First-principles data

We ran r²SCAN+U+rVV10 fit to orders, mean field on hematite (Fe2O3) (transition: Néel) and found that its mean-field T_N from exchange constants fitted to magnetic orderings is 1043 K.

We ran r²SCAN fit to orders, mean field on monoclinic MnCoBaOS2 in #11 (transition: Néel) and found that its mean-field T_N from exchange constants fitted to magnetic orderings is 836 K.